Simulation summary

crystal	space group	case	method	remark	result
silver chromium disulfide (AgCrS2)	R3m, #160	under biaxial strain of +2% in the (0001) plane	PET-OMat-S (machine-learned potential)	-	lowest optical phonon frequency at Γ (imaginary shown as negative) 26.08 1/cm
PbCaTi2O6	I-42m, #121	-	MACE-MPA-0 (machine-learned potential)	-	lowest optical phonon frequency at Γ (imaginary shown as negative) -132.8 1/cm
rubidium hexafluoroarsenate (RbAsF6)	R-3, #148	-	PBEsol	doubtful: two programs disagree under PBEsol	lowest optical phonon frequency at Γ (imaginary shown as negative) 34.07 1/cm
tellurium trioxide (TeO3)	R-3c, #167	-4.5% (0001) biaxial strain, out-of-plane dimension fixed	PBEsol	-	lowest optical phonon frequency at Γ (imaginary shown as negative) 200.1 1/cm; average high-frequency dielectric constant 5.102; static refractive index n(0) averaged over directions 2.259
Au3La	Fm-3m	on the lattice of Mg3La	vdW-DF-cx	-	lowest optical phonon frequency at Γ (imaginary shown as negative) 19.68 1/cm
MgZn	Pmma	-	CHGNet 0.3.0 (machine-learned potential)	-	lowest optical phonon frequency at Γ (imaginary shown as negative) 36.18 1/cm
WMoSi4	Cmmm, #65	under biaxial strain of +1.5% in the (100) plane	LDA	-	lowest optical phonon frequency at Γ (imaginary shown as negative) 175.7 1/cm
zinc-blende InP	F-43m	+2% biaxial strain in the (001) plane, other dimensions held	PET-OMat-S (machine-learned potential)	-	lowest optical phonon frequency at Γ (imaginary shown as negative) 268.1 1/cm
TiSi	Cmmm	-2.4% uniaxial strain along [001]	LDA	-	lowest optical phonon frequency at Γ (imaginary shown as negative) 153.9 1/cm
L10 NiCu	P4/mmm	+1.5% biaxial strain in the (100) plane	PBE	-	lowest optical phonon frequency at Γ (imaginary shown as negative) 178.6 1/cm
WMoS4	P-6m2, #187	-	PBE+D3(BJ)	-	lowest optical phonon frequency at Γ (imaginary shown as negative) 33.67 1/cm; average high-frequency dielectric constant 12.16; static refractive index n(0) averaged over directions 3.488
In2GaP3	Imm2, #44	-	PET-OMAD-S (machine-learned potential)	-	lowest optical phonon frequency at Γ (imaginary shown as negative) 64.37 1/cm
α-Ti	P63/mmc	+2.25% uniaxial strain along [0001]	PBEsol	-	lowest optical phonon frequency at Γ (imaginary shown as negative) 123.8 1/cm
Hf5CN4	R-3m	-	PET-MAD-S 1.6 (machine-learned potential)	-	lowest optical phonon frequency at Γ (imaginary shown as negative) 75.07 1/cm
TlNaCl2	R-3m, #166	same cell size and shape as KNaCl2	PBE	-	lowest optical phonon frequency at Γ (imaginary shown as negative) 59.67 1/cm
TiGePTe2	-	freestanding sheet, strained +2% along both in-plane axes	PBEsol	-	lowest optical phonon frequency at Γ (imaginary shown as negative) 45.02 1/cm